Nb2W2SSe7 in P3m1
functional: r2SCAN+D3(BJ)
formation energy per atom: -0.82 eV/atom

tetragonal niobium dioxide in I41/amd
functional: DFT (PBE)
remark: doubtful: it includes the strain energy of another functional's geometry
formation energy per atom: -2.47 eV/atom
observed: NbO2 (I41/a): formation enthalpy = -799.3 kJ/mol (298 K)